Mn2SbPSe6 (space group R3, no. 146), +1.2% biaxial strain in the (0001) plane by rVV10 → net magnetic moment μ 0.8 μ_B/atom
cesium calcium hydride (space group Pm-3m, no. 221), +2% biaxial strain in the (111) plane by r2SCAN+D4 → atomic volume 20 Å^3/atom